Computed values

ωB97X-D3(BJ) gives the oxidative addition (OA) saddle point of the gas-phase reaction PtCl₂(CO)₂ + Cl₂ → PtCl₄(CO)₂ (singlet path) (remark: spin-contaminated) a r_Cl–Cl (bond being broken) of 2.32 angstrom, a Mayer bond order of the breaking Cl-Cl bond of 0.72, a length of the forming Pt–Cl bond of 2.65 angstrom and a Mayer bond order of the developing platinum–chlorine bond of 0.34.